Calculated properties

the complex of Ta(C2H5)(CH3)2Cl2 with Zn(C2H5)(CH3) formed when Ta(CH3)3Cl2 and Zn(C2H5)2 exchange ligands in the gas phase (in the singlet electronic state) was studied in ωB97X-D3(BJ), where its Zn-C internuclear distance for the bond formed in going from reactants to products equals 1.95 angstrom and its zinc-carbon bond order from Mayer analysis for the bond that the reaction forms equals 1.02.
the Sn(CH3)4 + Zn(C2H5)2 → Sn(C2H5)(CH3)3 + Zn(C2H5)(CH3) ligand-exchange transition state in the gas phase (reaction path with spin multiplicity 1) was studied in ωB97X-D3(BJ), where its Zn-C distance (forming bond) equals 2.10 angstrom and its Mayer bond order (MBO) of the Zn–C bond being formed equals 0.70.